At the HSE06 hybrid DFT level, the Si_Al-Ti_Al complex in AlN (lowest formation energy configuration for each q) (remark: a charge isn't stable at this strain; not checked against measurements) shows a formation energy at +2% (001) biaxial strain relative to the unstrained crystal, charge state -1, Fermi level at the valence band maximum of -546 meV.

According to HSE06 hybrid DFT, the point defect Ag_Ga in CuAu-I ordered In0.5Ga0.5As (space group P-4m2) (ordered alloy, lowest-energy configuration for each charge state) (remark: a charge isn't stable at this strain; not checked against measurements) has a formation energy at +2% (001) biaxial strain relative to the unstrained crystal, charge state -2, Fermi level at the valence band maximum of -58 meV.

At the HSE06 hybrid DFT level, the N_O-W_Hf complex in ordered Hf0.5Zr0.5O2 (space group Pc) (ordered alloy, lowest-energy configuration for each charge state) (remark: it may have changed its form; not checked against measurements) shows a formation energy at +2% (001) biaxial strain relative to the unstrained crystal, charge state +1, Fermi level at the valence band maximum of -97 meV.